Relaxed structures from a DFT study of the reaction Ni(CH2CHCH2)(Cp)* → Ni(CH2CCH2)(Cp)* + H* on Ni-terminated δ-Ni2Si(100) (axes b < a < c) precovered with 1.9 CH2CHCH2 per nm²

They can include metastable forms and reference structures, such as a clean host or a free molecule. Learned potentials proposed many of the starting structures, and made any amorphous part.

A slab (C6H10Ni48Si24), relaxed in rev-vdW-DF2 with the first 32 atoms held:
88
Lattice="10.2355 0 0 -0.551 10.2207 0 0 0 22.5" pbc="T T F"
Ni 0.311 1.679 6
Ni 7.85 4.234 6
Ni 5.154 6.789 6
Ni 2.457 9.344 6
Ni 4.737 0.949 6.646
Ni 2.041 3.504 6.646
Ni 9.58 6.059 6.646
Ni 6.883 8.614 6.646
Si 9.008 0.055 6.872
Si 6.311 2.61 6.872
Si 3.615 5.165 6.872
Si 0.918 7.72 6.872
Si 2.542 1.332 7.232
Si -0.155 3.887 7.232
Si 7.384 6.443 7.232
Si 4.687 8.998 7.232
Ni 8.507 2.226 7.459
Ni 5.81 4.782 7.459
Ni 3.114 7.337 7.459
Ni 0.417 9.892 7.459
Ni 6.777 0.401 8.104
Ni 4.081 2.956 8.104
Ni 1.384 5.511 8.104
Ni 8.923 8.067 8.104
Ni 0.762 2.154 8.508
Ni 8.3 4.709 8.508
Ni 5.604 7.264 8.508
Ni 2.907 9.819 8.508
Ni 9.268 0.329 9.154
Ni 6.571 2.884 9.154
Ni 3.874 5.439 9.154
Ni 1.178 7.994 9.154
Si 5.001 1.218 9.318
Si 9.84 6.328 9.327
Si 7.146 8.887 9.334
Si 2.289 3.783 9.354
Si 0.663 10.162 9.709
Si 8.741 2.46 9.78
Si 6.047 5.018 9.793
Si 3.334 7.58 9.794
Ni 2.793 1.594 9.9
Ni 7.638 6.707 9.912
Ni 4.915 9.226 9.912
Ni 0.062 4.131 9.963
Ni 7.155 0.819 10.501
Ni 4.476 3.397 10.564
Ni 1.803 5.933 10.579
Ni 9.422 8.603 10.603
Ni 5.212 6.813 11.037
Ni 0.369 1.615 11.078
Ni 7.898 4.281 11.057
Ni 2.389 9.418 11.067
Ni 4.722 0.907 11.532
Ni 1.945 3.504 11.592
Ni 9.591 6.038 11.558
Ni 6.88 8.58 11.557
Ni 8.447 2.152 12.115
Si 0.862 7.71 12.149
Si 2.498 1.324 12.193
Ni 5.769 4.727 12.236
Si 3.55 5.088 12.181
Si 7.385 6.397 12.241
Ni 3.121 7.346 12.18
Si 4.698 8.978 12.242
Si 8.433 10.187 12.227
Si 6.232 2.526 12.263
Si 9.996 3.864 12.382
Ni 0.426 9.888 12.711
Ni 6.771 0.349 12.864
Ni 3.99 2.851 12.936
Ni 8.882 8.008 12.905
Ni 1.437 5.591 12.983
C 3.061 1.45 14.274
C 1.688 0.879 14.397
C 9.83 4.001 14.352
H 3.84 0.716 14.511
H 0.882 1.611 14.489
H 8.955 4.647 14.521
C 0.834 9.757 14.711
H 9.656 3.023 14.826
C 0.879 4.644 14.755
H 3.186 2.381 14.869
H 1.654 9.055 14.887
H 1.708 3.974 15.003
C 1.052 6.009 14.971
H 0.182 6.669 15.03
H -0.098 9.54 15.237
H 1.972 6.376 15.43
